Simulation summary

Task: estimate the HSE06 (partly with r2SCAN force constants) + T-matrix and Boltzmann transport result for Zr replacing Ga in ZnInGaO₄ (R3m, rhombohedral) (ordered approximant, net defect charge +1 e, 1×10²⁶ defects/m³, e-ph scattering omitted) (remark: the same calculation in r2SCAN missed its lab check on dopants that give free carriers; the defect's scattering is probably a little low; the real, disordered material conducts heat much less well).
Answer: mean phonon-defect scattering rate (0.5 THz) 0.0049 ns⁻¹, mean phonon-defect scattering rate (1.5 THz) 0.48 ns⁻¹ and mean phonon-defect scattering rate (4 THz) 27 ns⁻¹

Q: What does HSE06 (partly with r2SCAN force constants) + T-matrix and Boltzmann transport give for La replacing B in BN (F4̄3m, cubic) (defects of charge +2 at 1 × 10²⁰ cm⁻³, no scattering by free electrons or holes) (remark: the same calculation in r2SCAN missed its lab check on dopants that give free carriers; the defect's scattering is probably a little low; from a small supercell, whose images affect the defect strongly)?
A: The mean phonon-defect scattering rate (3 THz) is 6.0 ns⁻¹, the mean phonon-defect scattering rate (4 THz) is 90 ns⁻¹, the mean phonon-defect scattering rate (6 THz) is 400 ns⁻¹, the mean phonon-defect scattering rate (8 THz) is 100 ns⁻¹, the mean phonon-defect scattering rate (12 THz) is 89 ns⁻¹ and the mean phonon-defect scattering rate (16 THz) is 150 ns⁻¹.

Q: What does PBEsol (partly with r2SCAN force constants) + T-matrix and Boltzmann transport give for K replacing Si in 4H-SiC (1×10²⁰ defects per cm³ on Si k sites of the 4H polytype, +1 charge state, 2 unpaired electrons each, excluding scattering by free carriers) (remark: the same calculation in r2SCAN missed its lab check on dopants that give free carriers; the defect's scattering is probably a little low; leaves out scattering by the defect's spin or reorientation; from a small supercell, whose images affect the defect strongly)?
A: The mean phonon-defect scattering rate (2 THz) is 4.0 ns⁻¹, the mean phonon-defect scattering rate (3 THz) is 200 ns⁻¹, the mean phonon-defect scattering rate (4 THz) is 200 ns⁻¹, the mean phonon-defect scattering rate (6 THz) is 96 ns⁻¹, the mean phonon-defect scattering rate (8 THz) is 150 ns⁻¹ and the mean phonon-defect scattering rate (12 THz) is 120 ns⁻¹.

Q: What does PBEsol (partly with r2SCAN force constants) + T-matrix and Boltzmann transport give for a vacancy on O's site in monoclinic ZrO2 (P21/c) (threefold O site, neutral, 1e20 defects/cm³) (remark: the same calculation in r2SCAN missed its lab check; the change in the bonds probably reaches beyond the atoms calculated; the host's anharmonic force constants fit less well than usual; a lower structure may have been missed; this charge state may not be the stable one)?
A: The mean phonon-defect scattering rate (1.5 THz) is 1.5 ns⁻¹, the mean phonon-defect scattering rate (2 THz) is 5.3 ns⁻¹, the mean phonon-defect scattering rate (3 THz) is 56 ns⁻¹, the mean phonon-defect scattering rate (4 THz) is 57 ns⁻¹, the mean phonon-defect scattering rate (6 THz) is 64 ns⁻¹ and the mean phonon-defect scattering rate (8 THz) is 71 ns⁻¹.

Q: What does r2SCAN + T-matrix and Boltzmann transport give for Ir on a lattice site in cubic diamond (C) (defects of charge -1 at 1 × 10²⁰ cm⁻³, no scattering by free electrons or holes) (remark: this method missed its lab check on dopants that give free carriers)?
A: The mean phonon-defect scattering rate (4 THz) is 190 ns⁻¹, the mean phonon-defect scattering rate (6 THz) is 180 ns⁻¹, the mean phonon-defect scattering rate (8 THz) is 79 ns⁻¹, the mean phonon-defect scattering rate (12 THz) is 130 ns⁻¹, the mean phonon-defect scattering rate (16 THz) is 170 ns⁻¹ and the mean phonon-defect scattering rate (24 THz) is 130 ns⁻¹.